First-principles data

Crystal  Space group  Theory  Remark  Result
TiNb2AlC3  R3m  MACE-MPA-0 (machine-learned potential)  doubtful: the cell is unstable against strain in DFT  bulk elastic modulus 185 GPa
CaGeO  P4/nmm  PBEsol  -  bulk elastic modulus 66 GPa
Ga2AlPAs2  Cm  PBE0  -  calculated minimum direct band gap 2.824 eV
FrCuS  Cmcm  r2SCAN  doubtful  harmonic mean of the directional hole effective masses 0.592 m₀
BaAl2S2Se2  Cccm  r2SCAN  -  a-axis length 6.086 Å; unit-cell edge length b 11.28 Å; c lattice constant 11.26 Å; ρ 3.551 g/cc; avg. NN distance rNN 2.451 Å
ZrNbSe4  I-4m2  PBEsol  -  min. optical phonon freq. at Γ (imag. as negative) 72.24 cm⁻¹; basal-plane resistivity due to electron-phonon scattering at 300 K 140.7 μΩ·cm; e-ph resistivity at 300 K (I ∥ c) 254.4 μΩ·cm; electron-phonon coupling constant λ 1.060; mean free path le of conduction electrons at 300 K 1.728 nm
CaRhF6  R-3  HSE06  doubtful: it relaxed to a cell whose proportions differ from the given one's by over 8%  calculated bandgap 2.24 eV
CuAgWS4  I222  r2SCAN+rVV10  -  formation energy per atom -0.50 eV per atom